First-principles data

Calculations on a Ni dopant on an Al site (Ni_Al) in AlN (charge 0, spin 3/2, about C3v symmetry, nucleus: Ni with 4 N at 1.93 to 1.95 Å, part of the defect and with the most spin) with r2SCAN on HSE06 geometries (remark: not checked against measurements) yield a nuclear quadrupole coupling constant e²qQ/h of ⁶¹Ni of -3.73 MHz.